[transition-state theory on optB88-vdW//r2SCAN+rVV10 (no better than guessing on published processes)] bare Ru(0001) versus methylated amorphous SiO2 (a model of SiOCH), with 2.8 Si-CH3 and 1.4 OH per nm², initial uptake of (2,4-dimethylpentadienyl)(ethylcyclopentadienyl)ruthenium after the inhibitor 3-hexyne (100 Pa; a full layer wherever it stays), precursor at 10 Pa (remark: r2SCAN+rVV10 missed its lab check on sticking probabilities; first steps on ideal surfaces, not a film's selectivity; one patch of a glass that a learned potential made; the slab may have a lower form; this approach missed its lab check on selectivity; uptake on Ru(0001) is rough; uptake on SiOCH may be too low): orders of magnitude by which uptake on Ru(0001) is faster than on SiOCH at 250 °C = -11.4, orders of magnitude by which uptake on Ru(0001) is faster than on SiOCH at 350 °C = -9.9